DFT results

We ran optB88-vdW//rev-vdW-DF2 on the reaction CH3CHC(O)CHC* + O* → CH3CC(O)CHC* + OH* on Ru(0001) (remark: the same calculation in rev-vdW-DF2 missed its lab check) and found that its activation barrier from the separately adsorbed reactants is 1.92 eV. When a Nᵢ center in monoclinic HfO₂ (net spin moment: 0 μB for charge +1, 1 μB for charge 0, metastable defect configuration for charge +1) is calculated with HISS (remark: this method missed its lab check), the transition level above valence band (+1/0) is 2.94 eV and the transition level below conduction band (+1/0) is 3.64 eV. We ran transition-state theory on r2SCAN+rVV10 on the reaction O-SiMe3* + MoO2Cl2 → O-MoO2Cl* + SiMe3Cl (inhibitor's displacement; following O-H* + SiMe3(NMe2) → O-SiMe3* + HNMe2; the grafted Si is bonded to one O of the surface) on α-cristobalite SiO2(101) with 4.9 single silanols per nm² (1.63 nm² cell) (remark: not checked against measurements) and found that its log10 of the rate of crossing the barrier in s⁻¹ (from the gas at 1 Torr, per free site, 100 °C) is -19.6, its log10 of the rate of crossing the barrier in s⁻¹ (from the gas at 1 Torr, per free site, 200 °C) is -15.8, its log10 of the rate of crossing the barrier in s⁻¹ (from the gas at 1 Torr, per free site, 300 °C) is -13.2, its log10 of the rate of crossing the barrier in s⁻¹ (from the gas at 1 Torr, per free site, 400 °C) is -11.4, its log10 of the rate constant of crossing the barrier in s⁻¹ (from the adsorbed state, 100 °C) is -15.9 and its log10 of the rate constant of crossing the barrier in s⁻¹ (from the adsorbed state, 200 °C) is -10.3. We ran r2SCAN+rVV10 on a free-standing (110) slab of monoclinic (P21/c) ZrO₂ with 8 cation layers (H₂O coverage of 5 per 39 Å² on each side) (remark: not checked against measurements) and found that its surface stress along the cell's 5.29 Å edge (positive if tensile) is 0.38 N/m, its surface stress perpendicular to the cell's 5.29 Å edge (positive if tensile) is 0.24 N/m and its magnitude of the shear surface stress along the cell's 5.29 Å edge is 0.55 N/m. When N_Si-V_Si in Si (charge 0, spin 1/2, about Cs symmetry, nucleus: Si with 4 Si at 2.36 Å, 5.92 Å from the atom with the most spin, mean of 2 alike) is calculated with PBEsol on HSE06 geometries (remark: the isotropic part lacks core polarization), the isotropic ²⁹Si hyperfine coupling a is -13.0 MHz and the axial ²⁹Si hyperfine coupling b (A∥ = a + 2b) is -2.02 MHz. We ran LAK ΔSCF on r2SCAN geometries on an O atom (neighbours Ga at 1.88 Å (which has 4 O), Ga at 1.92 Å (5 O), In at 2.11 Å (4 O); 3.41 Å from the defect) at an O vacancy (charge 0; the missing O was bonded to 2 In and 2 Zn; nearest metals In at 1.8 Å, In at 2.2 Å, Zn at 2.5 Å and Zn at 2.6 Å) in low-density amorphous InGaZnO₄ (5.24 g/cm³) (remark: not checked against measurements; a learned potential made the glass) and found that its core-level O 1s binding-energy shift (relative to its element's mean in the defect-free film) is -0.15 eV. When a •N≡Ga3 center near the SiO₂ interface with polar GaN surfaces (1.0 Å into the GaN from interface 2, the N face, (000-1), of GaN against SiO2, total charge 0, reaction: among the atoms of N-H + H′2, a step that breaks H-H and forms N-H and Si-H) is calculated with RPBE (remark: one path at one site in one model; a more direct path may be much lower; not checked against measurements), the forward barrier is 0.93 eV and the reverse barrier is 0.70 eV. When interstitial F in Al [Fm-3m] (under 1 bar each of HF and H2, if no compound forms) is calculated with DFT-r2SCAN (remark: not checked against measurements), the log10 of the solubility in F atoms per host atom (100 °C) is -12.2, the log10 of the solubility in F atoms per host atom (400 °C) is -8.4 and the log10 of the solubility in F atoms per host atom (800 °C) is -6.6. We ran a collision-limit estimate on PBE0-D3(BJ) on the gas-phase reaction Si(OMe)3(Me-amd) → Si(OMe)3 + Me-amd (Me-amd: N,N'-dimethylacetamidinato) (remark: not checked against measurements) and found that its log10 of an upper bound on the high-pressure rate constant in s⁻¹ (200 °C) is -24.4, its log10 of an upper bound on the high-pressure rate constant in s⁻¹ (300 °C) is -16.5 and its log10 of an upper bound on the high-pressure rate constant in s⁻¹ (400 °C) is -11.0. We ran DD-PBE0 on r2SCAN+rVV10 geometries on BaZrO₃ with the perovskite structure (P1̄ phase, (111) film, biaxial strain of -2%) (remark: not checked against measurements; its symmetry isn't settled) and found that its theoretical band gap is 5.06 eV. We ran r2SCAN + Boltzmann transport on tetragonal Cu₂As [P4/nmm, no. 129] (remark: this method missed its lab check) and found that its phonon-limited resistivity at 373 K (along a) is 15.8 μΩ cm, its phonon-limited resistivity at 373 K (along c) is 21.4 μΩ cm and its phonon-limited resistivity at 373 K (averaged over directions) is 17.3 μΩ cm. When an isolated pair of neutral Na atoms (lowest electronic state found, head-on collision, by centre-of-mass energy) is calculated with scalar-relativistic ωB97M-V (remark: not checked against measurements), the distance of closest approach (at 1 eV) is 1.837 Å, the distance of closest approach (at 3 eV) is 1.562 Å, the distance of closest approach (at 10 eV) is 1.264 Å, the distance of closest approach (at 30 eV) is 1.027 Å, the distance of closest approach (at 100 eV) is 0.782 Å and the distance of closest approach (at 300 eV) is 0.517 Å. When the band of the antisymmetric C-H stretch of CH3 bonded to Si (4 modes per cell) at the reacting site after the step O-H* + SiMe2(NMe2)2 → O-SiMe2(NMe2)* + HNMe2 on OH-terminated α-Al₂O₃(0001) with 15.3 bridging OH nm⁻² (cell area 1.4 nm²) is calculated with DFT-PBEsol (remark: not checked against measurements; the product may have lower forms), the infrared intensity (per cell, field normal to the surface) is 19 km/mol. When the reaction O-H* + HfCl4 → O-HfCl3* + HCl at a full inhibitor layer of (dimethylamino)trimethylsilane (bound by SiMe3(NMe2) + H* → SiC3H9* + C2H7N; 2.0 per nm²) on β-Si3N4(0001) with 6.0 OH and 6.0 NH per nm² (1.50 nm² cell) is calculated with optB88-vdW//r2SCAN+rVV10 (remark: not checked against measurements; from a constrained structure, not a true saddle; the slab has a lower form), the transition-state energy (relative to the separated reactants) is 0.84 eV, the activation barrier (from the adsorbed state) is 1.28 eV and the shift of the transition-state energy by the inhibitor (inhibited less uninhibited surface, each at its best site) is 0.77 eV. When the Ge–H bond-breaking reaction between NH₃ and the GeH(GeH₃)₂–H cluster model of Ge in water (with 3 extra water molecules treated explicitly, 1 mol L⁻¹ etchant, direct pathway involving no adduct) is calculated with r2SCAN-D4/SMD//B3LYP-D4 (remark: this method missed its lab check), the Gibbs energy of the reactant complex relative to the separated reactants (25 °C) is 27.9 kJ/mol, the Gibbs energy of the intermediate relative to the separated reactants (with the bond broken and a new group on the center, 25 °C) is 158.1 kJ/mol, the Gibbs energy of the second transition state relative to the separated reactants (2 H transfers, 25 °C) is 158.8 kJ/mol and the Gibbs energy of the product complex relative to the separated reactants (25 °C) is 48.2 kJ/mol. When B_i at the (113) twin boundary in TiSi₂ (C54) (1.4 solute atoms per square nanometre, a-axis shortest, c-axis longest) is calculated with PBEsol + Landauer transport (remark: the same calculation in r2SCAN missed its lab check on pure metals' clean boundaries; may not be converged), the specific resistance added to the clean boundary's is 0.080 fΩ m², the specific resistance is 1.74 fΩ m², the mean electron reflection probability is 51.1 % and the Landauer conductance per area is 0.2938 ×10¹⁵ S/m². When AlH2(Me-amd) adsorbed on Rh(111) (Me-amd: N,N'-dimethylacetamidinate) is calculated with rev-vdW-DF2 (remark: a bond is so stretched that an adsorbate may be little more than its pieces; some starts fell apart, so it may be short-lived), the zero-point energy change on adsorption is -0.01 eV, the net Bader charge on the adsorbate is 1.00 e, the work function change on adsorption (one adsorbate per 1.01 nm²) is -1.73 eV and the highest harmonic wavenumber of the adsorbate is 3058 cm-1. When the gas-phase dissociative ionization e⁻ + Si(vinyl)Cl3 → Si(vinyl)Cl2 + Cl⁺ + 2 e⁻ is calculated with CCSD(T)//ωB97X-D3(BJ) (remark: not checked against measurements), the thermochemical threshold energy at 0 K is 17.65 eV. We ran RPBE//rev-vdW-DF2 on CH₃F on Si-terminated h-MoSi₂(101̄1) (remark: the same calculation in rev-vdW-DF2 missed its lab check) and found that its adsorption energy (negative if bound) is 0.08 eV and its formation energy (against CH4(g), HF(g) and H2(g)) is 1.28 eV. We ran RPBE//rev-vdW-DF2 on the reaction SiCl2N(CH3)2* → N(CH3)2* + SiCl2* on Si-terminated MnP-type RhSi(011) (axes b < a < c) (remark: not checked against measurements) and found that its reaction energy (each species adsorbed separately) is -0.05 eV. We ran HSE06 on r2SCAN+rVV10 geometries on the (101̄0) 180° domain wall in wurtzite GaP (zigzag inversion domain boundary IDB*) (remark: not checked against measurements; small changes of the gap are unreliable) and found that its theoretical band gap (of a single domain, on the supercell's k-mesh) is 2.13 eV, its theoretical band gap (with the walls, on the supercell's k-mesh) is 2.14 eV, its valence band edge relative to a single domain's is -0.02 eV and its conduction band edge relative to a single domain's is -0.02 eV. We ran r2SCAN+rVV10 on polar orthorhombic (Pca21) ZrO2 with In on 6.25% of the cation sites and Ta on 6.25% of the cation sites (stress-free, one quasi-random Zr28In2Ta2O64 cell, uniform polarization reversal with the polar and spacer layers swapping roles) and found that its mean travel of the anions relative to the cations is 0.573 Å and its effective charge of an anion over its travel is -1.97 e. When Ta substituting for Ni at the (112) antiphase boundary in cubic NiAl [Pm3̄m, no. 221] (displacement vector 1/2[111̄]) is calculated with PBEsol on r2SCAN geometries (remark: not checked against measurements; may be too low, as whole planes slid), the segregation energy (on the site nearest the fault plane, negative if bound) is -1.327 eV. When MoO(OH)Br₂* dissociation to MoO₂Br₂* + H* at the (111) surface of molybdenum is calculated with RPBE//rev-vdW-DF2 (remark: only an estimate, as no saddle converged), the activation barrier from the adsorbed reactant is 0.56 eV.